Calculated properties

| Crystal | Space group | Case | Theory | Remark | Result |
|---|---|---|---|---|---|
| β-Si3N4(0001) with 6.0 NH2 and 6.0 NH per nm² | - | band of the scissor of NH2 bonded to Si (one mode per cell) at the reacting site before the step N-HfCl3* + N2H4 → N-HfCl2(NHNH2)* + HCl (earlier: HfCl4 binds at N-H and loses Cl as HCl), 1.5 nm² cell | GGA-PBEsol | such values missed their lab check in r2SCAN+rVV10 | harmonic vibrational wavenumber ν̃ 1474 cm-1 |
| α-cristobalite SiO2(101) surface with 4.9 single silanol groups per nm² | - | band of the twist of CH2 bonded to C and Zn (mixed with the rock of CH3 bonded to C; one mode per cell) at the reacting site after the step Hf-O-H* + ZnEt2 → Hf-O-ZnEt* + C2H6 (earlier: HfCl4 binds at O-H and loses Cl as HCl, then H2O replaces the grafted group's Cl with OH, releasing HCl (three times)), 1.6 nm² surface cell | rev-vdW-DF2 | such values missed their lab check in r2SCAN+rVV10; the product may have lower forms | harmonic vibrational wavenumber ν̃ 1212 cm-1 |
| monoclinic O2Zr | - | N_O-Sc_Zr, charge +4, at a 3-fold site of O, C1 symmetry, local vibrational mode: the 2nd highest of 2 | PBEsol at r²SCAN's lattice | its lab check passed, but had no case like this; the structure may be metastable in r2SCAN | harmonic frequency calculated in the 72-atom host supercell with one k-point 876 cm-1 |
| bare InP(110) | - | band of the In-Cl stretch of Cl bonded to In (one mode per cell) at the reacting site after the step MoO2Cl2 → MoO2Cl* + Cl*, 1.5 nm² cell | GGA-PBEsol | the product may have lower forms | harmonic vibrational wavenumber ν̃ 319 cm-1 |
| H/Ge(111) at 1 ML coverage (one H atop each surface Ge) | - | band of the bend of GeH bonded to three Ge (10 modes per cell) at the reacting site before the step Ge-H* + Hf(NMe2)4 → Ge-Hf(NMe2)3* + HNMe2, 1.2 nm² surface cell | rev-vdW-DF2 | - | intensity-weighted centroid of the harmonic frequencies 533 cm-1 |
| MgO | - | B_Mg-Ti_Mg, charge +3, Cs symmetry, local vibrational mode: the 4th highest of 4 | r²SCAN | its lab check passed, but had no case like this | ω_harm 761 cm-1; harmonic local-mode frequency with boron-10 substituted for the defect's boron-11 atom 783 cm-1 |
| (111)-oriented silicon with hydrogen surface termination outside the reaction site | - | band of the rock of SiH2 bonded to Cl and Si (mixed with the motion of the slab's own bonds; one mode per cell) at the reacting site after the step SiH2Cl2(g) → SiH2Cl* + Cl* (at two neighbouring top atoms (bare Si and bare Si)), 1.2 nm² surface cell | rev-vdW-DF2 | the product may have lower forms | harmonic vibrational wavenumber ν̃ 470 cm-1 |
| clean Ir(111) | - | band of the bend of IrH bonded to 9 Ir (mixed with the skeletal bend at CH bonded to two C and Ir; the lower in wavenumber of 2 such; one mode per cell) at the reacting site before the step C5H5* + H* → CpH (earlier: CpH dissociates at a bond to H), 1.0 nm² surface cell | GGA-PBEsol | such values missed their lab check in r2SCAN+rVV10 | harmonic vibrational wavenumber ν̃ 370 cm-1 |
| 4H-CSi | P63mc, #186 | C_i-C_i, 4H polytype, charge +1, Cs symmetry, local vibrational mode: the 2nd highest of 4, shared by the defect's C and C | r²SCAN | - | ω_harm 1325 cm-1; harmonic LVM frequency ω of the doubly ¹³C-labeled defect (both ¹²C replaced) 1298 cm-1; harmonic frequency with one ¹²C atom 1.43 Å from the defect's C replaced by ¹³C 1311 cm-1 |
| amorphous InGaZnO4 with 6.9 OH per nm² | - | band of the Ti-Cl stretch of Cl bonded to Ti (mixed with the Ti-Cl stretch of Cl bonded to Ga and Ti; Zn-O stretch of OH bonded to two Zn; the lower in wavenumber of 2 such; one mode per cell) at the reacting site after the step O-H* + TiCl4 → O-TiCl3* + HCl, 1.2 nm² cell | rev-vdW-DF2 | such values missed their lab check in r2SCAN+rVV10; one small patch, and a learned potential made the glass; the product may have lower forms; less sure, as it couples to atoms that were held | harmonic vibrational wavenumber ν̃ 372 cm-1 |
| GaN | - | B_Ga-Sc_Ga, charge +1, Cs symmetry, local vibrational mode: the 2nd highest of 8 | HSE06 at r²SCAN's lattice | - | ω_harm 964 cm-1 |
| half a monolayer of O in threefold-hollow sites on Mo(110), 2×1 | - | band of the skeletal bend at N bonded to two C and two Mo (mixed with the symmetric Mo-N stretch of N bonded to two C and two Mo; rock of CH3 bonded to N; the higher in wavenumber of 2 such; one mode per cell) at the reacting site after the step SiMe3(NMe2) → SiMe3* + NMe2*, 1.1 nm² surface cell | GGA-PBEsol | such values missed their lab check in r2SCAN+rVV10; the product may have lower forms | harmonic vibrational wavenumber ν̃ 523 cm-1 |
| HfO2 | Pca21 | Ta on Hf's site next to interstitial H, charge 0, C1 symmetry, local vibrational mode: the highest of 3, mainly a stretch of Ta-H | RPBE at r²SCAN's lattice | - | ω_harm 1789 cm-1 |
| OZn | - | Ag_Zn-Li_i, charge 0, Cs symmetry, local vibrational mode: the highest of 6 | r²SCAN | its lab check passed, but had no case like this | ω_harm 742 cm-1; ω_harm (⁶Li substituted for ⁷Li at the defect Li) 786 cm-1 |
| CuAu-I ordered InGaAs2 | P-4m2 | Zn on Ga's site next to interstitial H, In and Ga in alternate (001) planes (the real alloy is mostly random), charge 0, Cs symmetry, local vibrational mode: the highest of 3, mainly a stretch of As-H | RPBE at r²SCAN's lattice | - | harmonic frequency calculated in the 64-atom host supercell with one k-point 2048 cm-1 |
| zinc-blende ZnS | F-43m | Ag on Zn's site next to interstitial H, charge 0, C3v symmetry, local vibrational mode: the highest of 4, mainly a stretch of S-H | PBEsol at r²SCAN's lattice | - | harmonic frequency calculated in the 64-atom host supercell with one k-point 2191 cm-1 |
| AlN(10-10), with one OH on each top Al and one H on each top N | - | band of the umbrella of CH3 bonded to N (6 modes per cell) at the reacting site after the step O-H* + Hf(NMe2)4 → O-Hf(NMe2)3* + HNMe2, 0.9 nm² cell | rev-vdW-DF2 | the product may have lower forms | intensity-weighted centroid of the harmonic frequencies 1398 cm-1 |
| tetragonal OSn | - | N_O-H_i, charge 0, C1 but nearly Cs symmetry, local vibrational mode: the 3rd highest of 4, a bend or wag of H across its bond to N | RPBE at r²SCAN's lattice | - | ω_harm 623 cm-1 |
| GaAs(110) surface with each top-layer Ga capped by one OH and each top-layer As by one H | - | band of the Ga-O stretch of OH bonded to Ga (4 modes per cell) at the reacting site before the step O-H* + SiMe3(NMe2) → O-SiMe3* + HNMe2, 1.4 nm² surface cell | rev-vdW-DF2 | - | intensity-weighted centroid of the harmonic frequencies 596 cm-1 |
| h-BN | P63/mmc, #194 | C_B-N_B, at the measured lattice, charge -1, C1 symmetry, local vibrational mode: the only one, mainly a stretch of N-C | GGA-PBEsol | the structure may be metastable in r2SCAN; may lie within the host's longitudinal optical band | ω_harm 1553 cm-1 |
| 2H-Se2W | P63/mmc, #194 | Mo_W-P_Se, 2H polytype, at the measured lattice, charge 0, Cs symmetry, local vibrational mode: the 2nd highest of 3, mainly a stretch of W-P | r²SCAN | - | ω_harm 361 cm-1 |
| rhombohedral AlLaO3 | - | Mg_Al-N_O, charge +2, C1 symmetry, further mode above the host's phonon bands: the highest of 3, largest on an O with 2 Al and 2 La as neighbours | r²SCAN | - | ω_harm 853 cm-1 |
| bare Ru(0001) | - | band of the antisymmetric C-H stretch of CH2 bonded to C and Zn (mixed with the antisymmetric C-H stretch of CH3 bonded to C; one mode per cell) at the reacting site before the step ZnEt* → Zn* + Et* (earlier: ZnEt2 dissociates at its bond to Et), 1.0 nm² cell | r²SCAN+rVV10 | such values missed their lab check in r2SCAN+rVV10 | harmonic vibrational wavenumber ν̃ 3068 cm-1; anharmonic frequency (Morse estimate) 2935 cm-1; ω_harm (D in place of H) 2270 cm-1 |
| AlAs | - | Be_Al-V_As, charge +2, C3v symmetry, local vibrational mode: the 2nd highest of 2 found about its light atoms, in a phonon gap | HSE06 at r²SCAN's lattice | its lab check passed, but had no case like this | harmonic frequency calculated in the 64-atom host supercell with one k-point 310 cm-1 |
| ordered Hf0.5Zr0.5O2 | Pc, #7 | La_Zr-N_O, polar orthorhombic phase, Hf and Zr in alternate (001) planes, charge +2, at a 3-fold site of O, C1 symmetry, local vibrational mode: the only one | PBEsol at r²SCAN's lattice | its lab check passed, but had no case like this | ω_harm 935 cm-1 |
| fluorinated α-Al2O3(1-102), with 8.2 terminal F and 8.2 bridging F per nm² | - | band of the skeletal bend at Al bonded to three F and three O (mixed with the motion of the slab's own bonds; Al-F stretch of F bonded to three Al; 2 modes per cell), 1.2 nm² cell | r²SCAN+rVV10 | such values missed their lab check in r2SCAN+rVV10; less sure, as it couples to atoms that were held | intensity-weighted centroid of the harmonic frequencies 587 cm-1 |
| bare Al(111) | - | band of the Al-C stretch of C bonded to Al and O (one mode per cell) at the reacting site after the step Mo(CO)6 → Mo(CO)5* + CO*, 1.1 nm² cell | GGA-PBEsol | such values missed their lab check in r2SCAN+rVV10; the product may have lower forms | harmonic vibrational wavenumber ν̃ 409 cm-1 |